First-principles data

Task: estimate the PBEsol result for ordered ZnTe0.25S0.75 (P-43m).
Answer: E_mix (ref. ZnTe and ZnS, both F-43m) 53.94 meV per atom

Q: What does Stillinger-Weber (force field) give for ordered ZnTe0.75S0.25 (P-43m)?
A: The E_mix (ref. ZnTe and ZnS, both F-43m) is 27.16 meV per atom.